Computed values

We ran r²SCAN on cobalt at the Σ7 (321)[-111] symmetric tilt grain boundary in fcc iridium (Ir substitutional site, 1.4 Å off the boundary plane, 1 solute/0.83 nm²) (remark: this method missed its lab check) and found that its impurity segregation energy with respect to the substitutional position in bulk Ir (negative = attractive) is 0.10 eV.
We ran r²SCAN on W segregant at the Ta-terminated Ir(111)/WC-type TaN(0001) coincidence interface (substitution at the most compressed Ir site, coverage one solute per 1.02 nm², 16 and 13 surface cells matched, relative rotation 13.9°, TaN strained 2.7% and 2.7%) (remark: not checked against measurements; an idealized interface, with no sites tried inside the TaN) and found that its impurity segregation energy with respect to the substitutional position in bulk Ir (negative = attractive) is 0.34 eV.